Compound & System & Theory & Bond length from Y to the ligand's O on N [Å] & Shortest yttrium–water bond length [Å] & Longest Y–O(H2O) bond [Å] \\
\hline
[Y(NH₂OH)(H₂O)₇]³⁺(aq) & square antiprismatic, singlet, ligand bound by 1 O on N, protonated at amine N; ligand, in any protonation state: hydroxylamine & B3LYP-D4/C-PCM with no outer waters & 2.262 & 2.398 & 2.470 \\